LAK on r2SCAN geometries predicts that an O atom (neighbours Ga at 1.83 Å (which has 3 O), Zn at 1.91 Å (4 O), Zn at 1.95 Å (4 O); 2.39 Å from the defect) at an O vacancy (charge +1; the missing O was bonded to 1 Ga and 3 Zn; nearest metals Ga at 1.7 Å, Zn at 1.8 Å, Zn at 2.8 Å, Zn at 2.8 Å and Zn at 3.1 Å) in Ga-Zn-O in the amorphous phase (Ga:Zn at. ratio 1:5) (remark: a learned potential made the glass; this form is never the stable one in HSE06) has a net s spin on the atom (in its PAW sphere) of 0.006 electrons and a net p spin on the atom (in its PAW sphere) of 0.055 electrons. scalar-relativistic ωB97M-V gives an isolated pair of neutral Ni and Au atoms (lowest electronic state found, classical scattering by the repulsive part of the potential, by centre-of-mass energy) (remark: not checked against measurements) a momentum-transfer cross section (at 100 eV) of 4.45 Å², a momentum-transfer cross section (at 300 eV) of 2.85 Å², a momentum-transfer cross section (at 1000 eV) of 1.63 Å² and a momentum-transfer cross section (at 3000 eV) of 0.918 Å². r2SCAN+rVV10 predicts that a ferroelectric Pca2_1 Hf0.5Zr0.5O2(001) film sandwiched between Mo(110) electrodes under short-circuit conditions (8 cation planes thick, ordered alloy, bcc Mo strained to fit the film, abrupt single-domain model, polarization counted from cubic fluorite, with 1/2 O removed and 1/2 N added for each outermost cation at its top interface, polarized away from the top interface) (remark: not checked against measurements) has an out-of-plane polarization in the film's middle as a share of the bulk's of 100 %. ωB97M-V//ωB97X-D3(BJ) predicts that the gas-phase dissociative ionization e⁻ + SnH2Et → SnH2 + C2H5⁺ + 2 e⁻ (remark: not checked against measurements) has a thermochemical threshold energy at 0 K of 9.54 eV. r²SCAN predicts that the 10 non-hydroxyl O atoms (those within 4 Å of the defect) at interstitial H (charge +1; as a hydroxyl; nearest metals Zn at 2.5 Å, Zn at 2.5 Å, In at 2.8 Å, In at 2.9 Å and In at 3.1 Å) in amorphous In-Zn oxide (In:Zn = 1:1) (remark: not checked against measurements; a learned potential made the glass; without the cell's charged background, about 0.2 eV higher per unit of positive charge) has a mean initial-state O 1s binding-energy shift (relative to the same atoms without the defect) of 0.10 eV. r2SCAN+rVV10 gives zinc-blende-type Al0.67Sc0.33N alloyed with Lu at a cation fraction of 4.17% (stress-free, one quasi-random Al30Sc16Lu2N48 cell) (remark: not checked against measurements) an energy relative to the wurtzite phase of 121.1 meV per formula unit. r²SCAN predicts that Ce-substituted Pca2₁ ZrO2, 6.25% of cation sites ((111) film at 0% biaxial strain, one quasi-random Zr30Ce2O64 cell, uniform polarization reversal with the polar and spacer layers swapping roles) (remark: not checked against measurements) has a switching barrier of 31.5 meV per formula unit, an energy of the reversed state relative to the start, with the dopants left in place of 0.0 meV per formula unit and a spontaneous polarization (half the charge switched along c) of 48.6 μC/cm². LAK predicts that Mo on Al's site in a stack of amorphous Al2O3 between Mo(110) electrodes (2.3 Å from the electrode's outer plane at interface 1, at a site bonded to 4 O, 8.9×10¹³ per cm²) (remark: one site in one model; the defect moves or rebonds away from this site; includes another atom's leaving its site) has a number of Bader electrons that the electrode gains from the defect of 0.04 and a Bader charge of the Mo atom of 1.59 e.